DFT results

RuCu3Co5 (space group I-4m2); PET-OMat-S (machine-learned potential); C11 94.10 GPa; C12 204.8 GPa; C13 100.9 GPa; C33 156.2 GPa; C44 45.48 GPa
SnCdMg4S6 (space group No. 10); HSE12s; theoretical band-gap energy 1.21 eV
ilmenite-type NbLiO3, strained +3.6% in shear between [1-100] and [0001]; DFT-HSE06; theoretical band-gap energy 5.59 eV [expt.: unstrained NbLiO3 (R3c): optical gap 3.78 eV (single crystal, indirect, non-reduced crystal, optical absorption)]
CuNi2Pd4Co (space group No. 99); DFT (LDA); density of states within about 0.2 eV of the Fermi energy 1.285 states/eV per atom; spin polarization ratio near the Fermi energy -64.75 %; maximum local spin moment 1.864 Bohr magnetons